B₃NP₂(100) slab (#44), film 9.0 angstroms in thickness | r2SCAN | ionization potential: 5.86 eV
Cd₅S₂Se₂Te(100) slab (#119), film 4.3 angstroms in thickness | HSEsol | ionization potential: 5.93 eV
ilmenite lithium metaniobate(0001) slab, film 18.9 angstroms in thickness | PBE | ionization potential: 6.92 eV
Bi₂MnSe₂Te₂ (#160), nanosheet, 2 ML | PBE+D3(BJ) (remark: doubtful) | ionization potential: 5.20 eV
FTeY(100) slab (#129), film 12.2 angstroms in thickness | PBE0@PBE | ionization potential: 5.30 eV
Sc3AlN4 (R-3m), (11-20) surface, 6.2 Å film | PBE | ionization potential: 3.65 eV
Br₃F₃Sc₂ (#146), nanosheet, 5 ML | PBE0+D3(BJ) (remark: doubtful: the step to a band edge, which was taken from another method's bands, may not hold here) | ionization potential: 3.75 eV
HfO₂ (hafnium(IV) oxide), (100)-oriented slab, ca. 8 Å thick, outermost oxygen exchanged for selenium | PBEsol | ionization potential: 5.66 eV
Bi₂O₂Se (bismuth oxyselenide) (#139), (101)-oriented surface, film 3.7 angstroms in thickness | PBEsol | ionization potential: 5.14 eV [experiment: Bi2O2Se (I4/mmm): ionisation energy = 5.1 eV (n-type, valence band level)]
Ga₃Se₂Te (#8), nanosheet, 2 ML | PBE0@PBE | ionization potential: 5.90 eV
chalcopyrite silver gallium disulfide(110) slab, film 4.1 angstroms in thickness | vdW-DF | ionization potential: 6.29 eV
Al₅As₂P₃(112̄0) slab (#160), film 5.9 angstroms in thickness | PBE | ionization potential: 5.56 eV
phenacite-type trigermanium tetranitride(0001) slab, film 7.7 angstroms in thickness | PBE+D3 | ionization potential: 5.88 eV
AsBiSeTe₂ (#160), nanosheet, 2 ML | optB86b-vdW (remark: doubtful) | ionization potential: 5.14 eV
AlAsPTl(112̄0) slab (#156), film 6.2 angstroms in thickness | PBEsol | ionization potential: 5.25 eV
GeO₄Si(110) slab (#109), film 4.3 angstroms in thickness | PBEsol | ionization potential: 8.70 eV
CdIn₂Se₄ (cadmium indium selenide) (#121), (101)-oriented surface, film 15.5 angstroms in thickness | PBEsol | ionization potential: 5.70 eV
BiNbTe₄(100) slab (#31), film 5.7 angstroms in thickness | PBE | ionization potential: 4.71 eV
InGaZnO₄ (indium gallium zinc oxide) (#160), (112̄0)-oriented surface, film 8.3 angstroms in thickness | PBE+D3(BJ) | ionization potential: 6.10 eV
Mg2ZnS3 (P-3m1), (11-20) surface, 3.6 Å film | HSE06@PBE | ionization potential: 6.22 eV
InSe (indium(II) selenide) (#160), nanosheet, 1-layer-thick film | PBE+D3 | ionization potential: 6.00 eV
AsGa₂N(112̄0) slab (#156), film 7.1 angstroms in thickness | PBEsol | ionization potential: 4.98 eV
Al₂As₂GaP(100) slab (#119), film 8.0 angstroms in thickness | rSCAN | ionization potential: 5.63 eV
K₃SbS₄ (potassium tetrathioantimonate) (#217), (001)-oriented surface, film 19.2 angstroms in thickness | PW91 | ionization potential: 5.52 eV